{"compound": "tetragonal AlCu2BSe4", "space_group": "I-4", "method": "MS2", "remark": "doubtful: it includes the strain energy of another functional's geometry", "formation energy from the elements [eV/atom]": -0.36}
{"compound": "trigonal CdMgTe2(11-20)", "space_group": "P3m1", "system": "6.9 Å thin film", "method": "LDA", "IP [eV]": 5.83}
{"compound": "monoclinic NbTiGe2Si2", "space_group": "C2", "system": "W_Nb center, 25% W doping", "method": "GGA-PBEsol", "electronic density of states near the Fermi level (within about 0.4 eV) [states/eV per atom]": 0.343}
{"compound": "SnGe", "space_group": "F-43m", "system": "(110) surface, 4.4 Å film, hydrogen-capped", "method": "r²SCAN", "IP [eV]": 5.10}
{"compound": "fcc cobalt(110)", "system": "7.4 Å thin film", "method": "LDA", "magnetization M [μB/atom]": 1.66}
{"compound": "hexagonal K3Cl2Br", "space_group": "P-6m2", "system": "neutral Va_K center (next to 6 Cl), 24 atoms per supercell", "method": "PBE+D3(BJ)", "net μ_spin per cell [Bohr magnetons]": 0.922, "maximum atom-resolved spin moment [Bohr magnetons]": 0.151}
{"compound": "tetragonal tungsten(VI) oxide", "space_group": "P4/nmm", "system": "neutral Va_O center (next to 1 W), supercell size: 32 atoms, chemical potential limit: W-rich", "method": "GGA-PBE", "defect formation enthalpy ΔHf [eV]": 0.94}
{"compound": "orthorhombic Ge2SSe", "space_group": "Pmc21", "system": "nanosheet, 1 monolayer", "method": "r²SCAN", "E_vac − E_CBM [eV]": 3.27}